DFT-HSE06 run on barium strontium sulfide (Ba4SrS5) (space group Immm) finished: theoretical smallest direct gap = 3.23 eV, theoretical band gap with SOC = 3.11 eV